Calculated properties

## Sc3InGaN5 (Imm2), -4.5% biaxial strain in the (001) plane
DFT-PBEsol results
mean electron mass: 0.27 electron masses